DFT results

| Compound | Case | Theory | Remark | Desorption energy E$_{des}$ of the volatile product [eV] |
|---|---|---|---|---|
| amorphous SiO2 with 4.1 OH per nm² | etch step (*O)SiF3 + HBr(g) → *OH + SiBrF3(g) (HBr breaking the last Si-O back bond; once the site has reacted with 2 HF), at the Si that starts bonded to F at 1.56, F at 1.57, F at 1.57 and O at 1.60 Å, whose 1.60 Å bond breaks, 1.45 nm² cell | HSE06-D3(BJ)//r²SCAN+rVV10 with a ωB97M-V cluster correction | not checked against measurements; a better way to the gas may need less; one patch of a glass that a learned potential made; one site of one small amorphous model; the surface is metastable, as it has a lower form | 0.44 |